Calculated properties

compound; system; theory; result
free pair of neutral cobalt and germanium atoms; lowest-energy electronic state found; scalar-relativistic r2SCAN; "ΔE from the lowest to the next-lowest electronic configuration found at R = 1.2 Å 0.63 eV; ΔE from the lowest to the next-lowest electronic configuration found at R = 1.3 Å 0.79 eV; ΔE from the lowest to the next-lowest electronic configuration found at R = 1.4 Å 0.41 eV; ΔE from the lowest to the next-lowest electronic configuration found at R = 1.5 Å 0.10 eV; ΔE from the lowest to the next-lowest electronic configuration found at R = 1.6 Å 0.46 eV; ΔE from the lowest to the next-lowest electronic configuration found at R = 1.8 Å 0.60 eV"
free pair of neutral strontium and lead atoms; lowest-energy electronic state found; scalar-relativistic r2SCAN; "ΔE from the lowest to the next-lowest electronic configuration found at R = 1.5 Å 0.86 eV; ΔE from the lowest to the next-lowest electronic configuration found at R = 1.6 Å 0.75 eV; ΔE from the lowest to the next-lowest electronic configuration found at R = 1.8 Å 0.52 eV; ΔE from the lowest to the next-lowest electronic configuration found at R = 2 Å 0.20 eV; ΔE from the lowest to the next-lowest electronic configuration found at R = 2.2 Å 0.26 eV; ΔE from the lowest to the next-lowest electronic configuration found at R = 2.4 Å 0.02 eV"
free pair of neutral titanium and iodine atoms; lowest-energy electronic state found; scalar-relativistic r2SCAN; "ΔE from the lowest to the next-lowest electronic configuration found at R = 1 Å 0.01 eV; ΔE from the lowest to the next-lowest electronic configuration found at R = 1.1 Å 0.70 eV; ΔE from the lowest to the next-lowest electronic configuration found at R = 1.2 Å 0.64 eV; ΔE from the lowest to the next-lowest electronic configuration found at R = 1.3 Å 0.05 eV; ΔE from the lowest to the next-lowest electronic configuration found at R = 1.4 Å 0.49 eV; ΔE from the lowest to the next-lowest electronic configuration found at R = 1.5 Å 0.28 eV"
an isolated pair of neutral Se and Xe atoms; lowest electronic state found; scalar-relativistic r2SCAN; "ΔE from the lowest to the next-lowest electronic configuration found at R = 2.8 Å 0.42 eV; ΔE from the lowest to the next-lowest electronic configuration found at R = 3 Å 0.69 eV; ΔE from the lowest to the next-lowest electronic configuration found at R = 3.25 Å 0.38 eV; ΔE from the lowest to the next-lowest electronic configuration found at R = 3.5 Å 0.20 eV"
free pair of neutral yttrium and lutetium atoms; lowest-energy electronic state found; scalar-relativistic r2SCAN; "ΔE from the lowest to the next-lowest electronic configuration found at R = 0.9 Å 0.14 eV; ΔE from the lowest to the next-lowest electronic configuration found at R = 1 Å 0.58 eV; ΔE from the lowest to the next-lowest electronic configuration found at R = 1.1 Å 0.58 eV; ΔE from the lowest to the next-lowest electronic configuration found at R = 1.2 Å 0.02 eV; ΔE from the lowest to the next-lowest electronic configuration found at R = 1.3 Å 0.60 eV; ΔE from the lowest to the next-lowest electronic configuration found at R = 1.4 Å 0.68 eV"
free pair of neutral magnesium and hafnium atoms; lowest-energy electronic state found; scalar-relativistic r2SCAN; "ΔE from the lowest to the next-lowest electronic configuration found at R = 1.3 Å 0.27 eV; ΔE from the lowest to the next-lowest electronic configuration found at R = 1.4 Å 0.01 eV; ΔE from the lowest to the next-lowest electronic configuration found at R = 1.5 Å 0.05 eV; ΔE from the lowest to the next-lowest electronic configuration found at R = 1.6 Å 0.11 eV; ΔE from the lowest to the next-lowest electronic configuration found at R = 1.8 Å 0.04 eV; ΔE from the lowest to the next-lowest electronic configuration found at R = 2 Å 0.22 eV"
free pair of neutral beryllium and chromium atoms; lowest-energy electronic state found; scalar-relativistic r2SCAN; "ΔE from the lowest to the next-lowest electronic configuration found at R = 1.2 Å 0.37 eV; ΔE from the lowest to the next-lowest electronic configuration found at R = 1.4 Å 0.32 eV; ΔE from the lowest to the next-lowest electronic configuration found at R = 1.5 Å 0.61 eV; ΔE from the lowest to the next-lowest electronic configuration found at R = 1.6 Å 0.23 eV; ΔE from the lowest to the next-lowest electronic configuration found at R = 1.8 Å 0.47 eV; ΔE from the lowest to the next-lowest electronic configuration found at R = 2 Å 0.90 eV"
free pair of neutral bromine and tin atoms; lowest-energy electronic state found; scalar-relativistic r2SCAN; ΔE from the lowest to the next-lowest electronic configuration found at R = 0.8 Å 0.40 eV
free pair of neutral argon and bismuth atoms; lowest-energy electronic state found; scalar-relativistic r2SCAN; "ΔE from the lowest to the next-lowest electronic configuration found at R = 0.35 Å 0.52 eV; ΔE from the lowest to the next-lowest electronic configuration found at R = 0.4 Å 0.88 eV; ΔE from the lowest to the next-lowest electronic configuration found at R = 0.45 Å 0.99 eV; ΔE from the lowest to the next-lowest electronic configuration found at R = 0.5 Å 0.01 eV; ΔE from the lowest to the next-lowest electronic configuration found at R = 0.6 Å 0.02 eV; ΔE from the lowest to the next-lowest electronic configuration found at R = 0.8 Å 0.31 eV"
free pair of neutral vanadium and ruthenium atoms; lowest-energy electronic state found; scalar-relativistic r2SCAN; "ΔE from the lowest to the next-lowest electronic configuration found at R = 0.3 Å 0.09 eV; ΔE from the lowest to the next-lowest electronic configuration found at R = 0.4 Å 0.50 eV; ΔE from the lowest to the next-lowest electronic configuration found at R = 0.5 Å 0.07 eV; ΔE from the lowest to the next-lowest electronic configuration found at R = 0.6 Å 0.19 eV; ΔE from the lowest to the next-lowest electronic configuration found at R = 0.7 Å 0.69 eV; ΔE from the lowest to the next-lowest electronic configuration found at R = 0.8 Å 0.61 eV"
free pair of neutral arsenic and molybdenum atoms; lowest-energy electronic state found; scalar-relativistic r2SCAN; "ΔE from the lowest to the next-lowest electronic configuration found at R = 0.3 Å 0.97 eV; ΔE from the lowest to the next-lowest electronic configuration found at R = 0.35 Å 0.12 eV; ΔE from the lowest to the next-lowest electronic configuration found at R = 0.4 Å 0.16 eV; ΔE from the lowest to the next-lowest electronic configuration found at R = 0.5 Å 0.58 eV; ΔE from the lowest to the next-lowest electronic configuration found at R = 1.2 Å 0.05 eV; ΔE from the lowest to the next-lowest electronic configuration found at R = 1.3 Å 0.29 eV"
free pair of neutral manganese and zirconium atoms; lowest-energy electronic state found; scalar-relativistic r2SCAN; "ΔE from the lowest to the next-lowest electronic configuration found at R = 0.3 Å 0.23 eV; ΔE from the lowest to the next-lowest electronic configuration found at R = 0.4 Å 0.80 eV; ΔE from the lowest to the next-lowest electronic configuration found at R = 0.45 Å 0.99 eV; ΔE from the lowest to the next-lowest electronic configuration found at R = 0.5 Å 0.57 eV; ΔE from the lowest to the next-lowest electronic configuration found at R = 0.6 Å 0.15 eV; ΔE from the lowest to the next-lowest electronic configuration found at R = 1.5 Å 0.91 eV"
free pair of neutral xenon and tungsten atoms; lowest-energy electronic state found; scalar-relativistic r2SCAN; "ΔE from the lowest to the next-lowest electronic configuration found at R = 0.45 Å 0.51 eV; ΔE from the lowest to the next-lowest electronic configuration found at R = 0.6 Å 0.81 eV; ΔE from the lowest to the next-lowest electronic configuration found at R = 0.7 Å 0.29 eV; ΔE from the lowest to the next-lowest electronic configuration found at R = 0.8 Å 0.91 eV; ΔE from the lowest to the next-lowest electronic configuration found at R = 0.9 Å 0.94 eV; ΔE from the lowest to the next-lowest electronic configuration found at R = 1 Å 0.90 eV"
free pair of neutral arsenic and zirconium atoms; lowest-energy electronic state found; scalar-relativistic r2SCAN; ΔE from the lowest to the next-lowest electronic configuration found at R = 2.2 Å 0.34 eV
free pair of neutral cesium and lutetium atoms; lowest-energy electronic state found; scalar-relativistic r2SCAN; "ΔE from the lowest to the next-lowest electronic configuration found at R = 0.45 Å 0.86 eV; ΔE from the lowest to the next-lowest electronic configuration found at R = 0.5 Å 0.14 eV; ΔE from the lowest to the next-lowest electronic configuration found at R = 0.6 Å 0.66 eV; ΔE from the lowest to the next-lowest electronic configuration found at R = 0.9 Å 0.96 eV; ΔE from the lowest to the next-lowest electronic configuration found at R = 1.2 Å 0.48 eV; ΔE from the lowest to the next-lowest electronic configuration found at R = 1.3 Å 0.19 eV"
free pair of neutral tantalum and tungsten atoms; lowest-energy electronic state found; scalar-relativistic r2SCAN; "ΔE from the lowest to the next-lowest electronic configuration found at R = 0.45 Å 0.39 eV; ΔE from the lowest to the next-lowest electronic configuration found at R = 0.5 Å 0.66 eV; ΔE from the lowest to the next-lowest electronic configuration found at R = 0.6 Å 0.15 eV; ΔE from the lowest to the next-lowest electronic configuration found at R = 0.7 Å 0.24 eV; ΔE from the lowest to the next-lowest electronic configuration found at R = 0.8 Å 0.72 eV; ΔE from the lowest to the next-lowest electronic configuration found at R = 1.6 Å 0.93 eV"